Simulation summary

Compound	Symmetry	System	experiment	Theory	Remark	Electron affinity [eV]
WSTe	-	neutral S vacancy in a sheet, 36-atom cell	-	GGA-PBE	doubtful	3.30
Sb₂Se₃	Pnma, orthorhombic	2D form, 4 layers thick	Sb2Se3 (Pnma): electron affinity = 4.15 eV	PBE+D3(BJ)	-	4.20
Al₂BInSb₄	R3m, rhombohedral	(112̄0) surface, d_slab = 4.2 Å	-	DFT-LDA	-	4.00
Cd₃MgS₂Se₂	Cm, monoclinic	(010) surface, d_slab = 6.3 Å	-	GGA-PBEsol	-	3.96
LaLuO3	P3m1	(11-20) surface, 7.5 Å film	-	PBE+D3	-	1.25
MgO	-	(110) surface, d_slab = 6.0 Å	MgO (rocksalt, Fm-3m): electron affinity = 0.85 eV (300 K)	HSE06@PBE	-	2.53
wurtzite AlAs	-	(101̄0) surface, d_slab = 3.5 Å	AlAs (F-43m): electron affinity = 3.5 eV (300 K)	r2SCAN meta-GGA	-	2.98
Cu₃In₂O₆Sc	C2/m, monoclinic	(010) surface, d_slab = 9.8 Å	-	GGA-PBEsol	-	3.79
Ge₂SSe	Pmc2₁, orthorhombic	2D form, thickness 1 layer	-	optB86b-vdW	-	3.45
CdHg2Te3	-	(010) film, about 14 Å thick ({110} on the underlying cubic axes)	-	GGA-PBE	-	4.17
HfO₄Ti	C2/m, monoclinic	(100) surface, d_slab = 12.1 Å	-	GGA-PBEsol	-	3.75
Sb4Se3Te3	C2/m	(010) surface, 6.2 Å film	-	PBEsol+D3	-	4.46
CHgOSn	R3m, rhombohedral	(112̄0) surface, d_slab = 14.5 Å	-	GGA-PBE	-	5.07
GaInSSe	R3m, rhombohedral	2D form, 4 layers thick	-	PBE+D3(BJ)	doubtful	5.70
AlInN₄ScY	Cm, monoclinic	(010) surface, d_slab = 8.8 Å	-	GGA-PBE	-	2.83
Bi2Sb2SeTe5	-	sheet	-	r2SCAN+D3(BJ)	doubtful	4.47